hexagonal Hf₃P₂S₃ (space group #189) by RPBE → calculated band gap 0.00 eV
orthorhombic ordered Mg₀.₂₅Cd₀.₅Zn₀.₁₂₅Hg₀.₁₂₅Te (space group #44), (001) in-plane biaxial strain of +2% by CHGNet 0.3.0 (machine-learned potential) → energy relative to the unstrained cell 0.955 meV/atom, mean in-plane stress, positive in tension 0.224 GPa